Computed values

Formula	Space group	Case	Method	Remark	Result
intermetallic Ir8Co (100) surface	I4/mmm, #139	d_slab = 8.0 Å	LDA	doubtful: it includes the strain energy of another functional's geometry	γ_surf 3.90 J/m^2
MnO2	Fd-3m	neutral O vacancy, 24-atom cell	r2SCANh	not the ground state	theoretical energy separation between the highest filled and lowest empty states 0.972 eV; total spin moment per cell 24 Bohr magnetons; highest spin moment of any atom 2.775 Bohr magnetons